DFT results

HSE12s gives hafnium chromium silicide (Hf2Cr3Si) in P63/mmc a density of states within about 0.4 eV of the Fermi level of 0.654 states/eV per atom.